Calculated properties

Q: What does r²SCAN+rVV10 (on a learned potential's structures, which DFT didn't relax again where its forces were small, with any size correction from that potential's own relaxations) give for RbH (Pm-3m) (ion: H, by: vacancy, directions: 3)?
A: The migration barrier Em for 3D H diffusion by the vacancy mechanism is 0.26 eV.